Simulation summary

[HSE06 ΔSCF on r2SCAN+rVV10 geometries] bare m-ZrO₂(1̄11) surface, F atom (bonded to W, and to Zr of the surface; one of 3 alike) of intact adsorbed WF6, at a coverage of 0.75/nm² (remark: its lab check passed, but had no case like this; at best metastable, as a reacted form is lower): BE(F 1s) relative to E_vac of the surface prior to adsorption (single-line experimental calibration) = 690.94 eV
[HISS] diamond cubic Si (Fd-3m), Al on Si's site next to S on Si's site, net spin 0 μB at charge +1 and 1 μB at charge 0: configuration-coordinate difference ΔQ between the q = +1 and q = 0 equilibrium geometries = 2.63 amu^½ Å, maximum displacement of any atom between the q = +1 and q = 0 geometries = 0.28 Å
[r2SCAN+rVV10] H₁₂Si₁₀₈ model of a-Si:H with 10% H, reaction Si-Si + H2S → Si-SH + H-Si of one molecule with one Si-Si bond, at one 2.29 Å bond picked as typical, with the attacked Si bonded to 1 H and 3 Si, and the leaving Si to 4 Si at angles of 103°, 113° and 123° to the bond, with the molecule beside it, before it reacts (remark: a learned potential made the glass): distance between the attacked and leaving Si atoms = 2.29 Å, internuclear distance r between the attacked silicon and the sulfur of the attacking molecule = 4.43 Å, S–H distance (S from the molecule, H the transferred atom) = 1.34 Å, d(Si_leaving–H_transferred) = 4.84 Å
[DFT-r2SCAN] InGaZnO₄ (amorphous), O atom (bonded to 1 In, 1 Ga and 1 Zn; 3.04 Å from the defect) at an O vacancy with one H 4.2 Å away (charge -1; as H on metal; the missing O was bonded to 2 In, 1 Ga and 1 Zn; the metals nearest to the vacant site are In at 1.6 Å, In at 2.0 Å, Zn at 2.2 Å, Ga at 3.3 Å and Ga at 3.4 Å) (remark: such values missed their lab check; a learned potential made the glass; metals trap two of the electrons, and in HSE06 such forms are almost never as stable as charge +1): electric quadrupole coupling constant C_Q of the O-17 nucleus = 4.12 MHz, asymmetry parameter of the nuclear quadrupole interaction = 0.79
[RPBE] TaC (Fm3̄m), under uniaxial tension along [110], all other stress components relaxed (remark: the same calculation in r2SCAN missed its lab check; in r2SCAN an instability sets in before the peak): ideal tensile strength (first maximum of the true stress) = 57.4 GPa
[DFT-r2SCAN] non-crystalline In–Ga–Zn oxide with [In]:[Ga]:[Zn] = 5:1:3, O atom (bonded to 2 In and 2 Zn; 2.99 Å from the defect) at an O vacancy holding one H (charge -1; as H on metal; the missing O was bonded to 4 In; nearest metals In at 1.8 Å, In at 1.9 Å, In at 2.1 Å, In at 2.8 Å and Ga at 3.7 Å) (remark: such values missed their lab check; a learned potential made the glass; it may ionize in a larger cell; metals trap two of the electrons, and in HSE06 such forms are almost never as stable as charge +1): electric quadrupole coupling constant C_Q of the O-17 nucleus = 2.37 MHz, asymmetry parameter of the nuclear quadrupole interaction = 0.74
[ωB97M-V//ωB97X-D3(BJ)] gaseous BCl2(hmds), name: (bis(trimethylsilyl)amino)dichloroborane: weight of N-centered 2p orbitals in the vertical-ionization hole orbital = 53 %, weight of C-centered 2p orbitals in the vertical-ionization hole orbital = 24 %, weight of Cl-centered 3p orbitals in the vertical-ionization hole orbital = 12 %, rms radius of the orbital vacated by ionization without geometry relaxation = 2.2 Å
[r2SCAN+rVV10] a (001) superlattice of perovskite CaTiO3 and CaHfO3, 1 and 1 cation planes in turn, stress-free, space group P21, pseudocubic axes a ≤ b (remark: this method missed its lab check; the cell is polar, so this may be a frozen ferroelectric's response): frequency of the soft mode polarized along a = 99 cm-1, soft-mode frequency ω_s in the b direction = 147 cm-1, soft phonon frequency for polarization along c = 132 cm-1, soft-mode fraction of the ionic dielectric tensor component ε_ion,aa = 0.12, relative contribution of the soft mode to the lattice dielectric constant along b = 0.16, soft-mode fraction of the ionic dielectric constant along c = 0.10
[transition-state theory with Eckart tunneling on r2SCAN-D4//ωB97X-D3(BJ)] gas-phase reaction Ru(dmbd)(CO)2 + Si(CH3)(OSiH3)3 → Ru(Si(OSiH3)3)(dmbd)(CH3)(CO)2, second reactant: a molecular model of a methyl; surface modeled: a low-k organosilicate; dmbd: 2,3-dimethylbutadiene (remark: not checked against measurements; the pair has a much lower bound form, so the molecule may stay on the site instead; part of the path wasn't followed, so the barrier may be higher): base-10 logarithm of the limiting high-pressure rate constant k_∞ in cm³ molecule⁻¹ s⁻¹ at 100 °C = -23.8, base-10 logarithm of the limiting high-pressure rate constant k_∞ in cm³ molecule⁻¹ s⁻¹ at 200 °C = -22.5, base-10 logarithm of the limiting high-pressure rate constant k_∞ in cm³ molecule⁻¹ s⁻¹ at 300 °C = -21.7, base-10 logarithm of the limiting high-pressure rate constant k_∞ in cm³ molecule⁻¹ s⁻¹ at 400 °C = -21.0
[HSE06 on r2SCAN+rVV10 geometries] polar orthorhombic (Pca21) HfO₂ with Gd on 6.25% of the cation sites and compensating vacancies on 1.56% of the O sites, (001) film, +1% biaxial strain, one Hf₃₀Gd₂O₆₃ SQS, lowest-barrier unconstrained switching path found, 32 f.u. (remark: not checked against measurements; the path passes a structure below both polar states): ferroelectric switching barrier = 15.9 meV per formula unit
[r2SCAN molecular dynamics] clean (100) surface of TiN, one impact of a neutral 50 eV Ar atom, incident at 75° from the normal, on a line that passes 1.63 Å from N at the top and 1.45 Å from Ti 0.2 Å below the top, slab at 0 K, at the moment of the greatest force on the projectile (remark: one trajectory, not a mean): force experienced by the projectile = 10.0 eV/Å, distance from the impinging particle to its closest nitrogen neighbor = 1.98 Å, depth of the projectile relative to the highest host atom (positive below, negative above) = -1.86 Å, projectile kinetic energy = 45.38 eV
[r2SCAN+rVV10] polar orthorhombic (Pca21) ZrO₂ with La on 6.25% of the cation sites and compensating vacancies on 1.56% of the O sites, in-plane lattice fixed to the polar phase's (001) plane at 0% biaxial strain, most stable orientation of this phase, one Zr₃₀La₂O₆₃ special quasirandom structure: average Bader charge of La = 2.14 e, average Bader charge of Zr = 2.68 e, average Bader charge of O = -1.35 e
[HSE06 ΔSCF on r2SCAN geometries] 4H-SiC (P6₃mc), complex of As incorporated on the Si sublattice and Si on the C site, 4H polytype, charge -1, on the C site with 4 Si at 1.88 to 1.90 Å and the Si site with 4 C at 1.88 to 1.89 Å, atom: C with 3 Si at 1.83 to 1.87 Å and 1 As at 2.06 Å, 2.1 Å from the defect (remark: such values missed their lab check): carbon 1s core-electron binding energy minus its value at the same site in the defect-free lattice = -1.19 eV, C 1s BE shift referenced to the mean over C sites in the pristine host = -1.16 eV
[ωB97M-V//ωB97X-D3(BJ)] pre-reactive complex for gas-phase ligand exchange between NiHCl and SiH₄ to form NiH₂ and SiH₃Cl, in the S = 1 spin state (remark: not checked against measurements): H − H(separated reactants) at 298 K = -30.6 kJ/mol
[RPBE//r2SCAN+rVV10] HfF₄(100) surface, ligand transfer F* + AlCl3 → Cl* + AlFCl2, which hands Cl to a top Hf atom (originally bonded to 6 F), 1.52 nm² supercell (remark: r2SCAN+rVV10 missed its lab check on barriers; a more strongly bound state lies off this path): overall activation energy with desorption included, taken as the largest climb from any state to a later one = 0.53 eV
[r2SCAN+rVV10] w-Al₀.₆₇Sc₀.₃₃N(0001) capacitor (W(110) electrodes, shorted, V = 0), 8 cation planes thick, ordered alloy with zigzag chains of the rarer cation, bcc W strained to fit the film, abrupt single-domain model, with 1/3 N added for each outermost cation at its top interface, polarized away from the top interface (remark: not checked against measurements; includes any change in the interface's reconstruction): ΔE vs. the stoichiometric interface (ref. N₂, 0 K, uncorrected) = -0.93 eV per N added